| crystal | space group | system | functional | remark | result |
|---|---|---|---|---|---|
| SrCrNiP2 | I-4m2 | - | MACE-MPA-0 (machine-learned potential) | - | formation energy from the elements -0.79 eV atom⁻¹ |
| triclinic CaHCl₂ | P-1, No. 2 | Te-on-Cl substitution (site 1 of 2), 1 in every 20 substituted | GGA-PBEsol | doubtful: two programs disagree under PBEsol | largest on-site spin moment 0.639 Bohr magnetons |
| orthorhombic CoPd₂Ni₅ (001) surface | Immm, No. 71 | slab thickness = 15.0 Å | GGA-PBEsol | - | electron work function 4.76 eV |
| full-Heusler MgPd₂Sb | - | - | HSE03+SOC | - | density of states N(E) averaged over approximately E_F ± 0.2 eV 0.266 states/eV per atom; average electron speed at the Fermi level 9.673 10⁵ m/s |
| Sc6IrCo5 | Cmmm | - | r²SCAN | - | formation energy from the elements -0.47 eV atom⁻¹ |
| YZnNiGe2 | I-4m2 | (100) surface, 4.0 Å film | r²SCAN | - | surface energy γ 1.30 J/m^2 |
| trigonal In₆TeS₂Se₃ | P3m1, No. 156 | - | rVV10 | - | isotropic shear modulus μ (Hill approximation) 14.49 GPa; isotropic Young's modulus in the Voigt–Reuss–Hill (VRH) scheme 37.24 GPa; elastic tensor component C11 61.40 GPa; elastic tensor component C12 20.97 GPa; elastic tensor component C13 16.37 GPa |
| triclinic Si₄AsN₃O₂ | P1, No. 1 | - | GGA-PBEsol | - | median optical transition energy 7.308 eV |